Simulation summary

Compound & Space group & Case & Theory & Remark & Result \\
\hline
CaHf2Ir2 & I4/mmm & (100)-oriented surface, 4.4 Å film & optB86b-vdW & - & calculated band gap 0.0 eV \\
Mg5Ni & P4/mmm & (110) surface, 8.8 Å film & HISS & doubtful: it includes the strain energy of another functional's geometry & surface energy 0.9 J/m2 \\
Na2TiO3 & C2/c & (001) surface, 5.0 Å film & PBEsol+U & - & ionization energy 4.4 eV \\
Rh3Cu3Ag & Cmcm & - & MACE-MPA-0 (machine-learned potential) & - & bulk modulus 148 GPa \\